Computed values

[r²SCAN ΔSCF] amorphous gallium zinc oxide with an atomic Ga:Zn ratio of 1:1, sample 1, generated by quenching, no defect introduced (remark: such values missed their lab check; a learned potential made the glass): shift of the average ΔBE (O 1s − Ga 2p) from its value in crystalline β-Ga2O3 = -0.13 eV, mean O 1s − Zn 2p core-level binding energy difference minus that of crystalline ZnO = -0.21 eV